{"compound": "SiO2 (amorphous, surface OH: 4.1 nm⁻²)", "system": "band of the Si-O stretch of OH bonded to Si (mixed with the bend of OH bonded to Si; motion of the slab's own bonds; the higher in wavenumber of 2 such; one mode per cell) at the reacting site before the step O-H* + SiMe3(NEt2) → O-SiMe2(NEt2)* + CH4, A_cell = 1.5 nm²", "method": "DFT-PBEsol", "remark": "one small patch, and a learned potential made the glass", "mean bond distance of the stretching bonds [Å]": 1.602}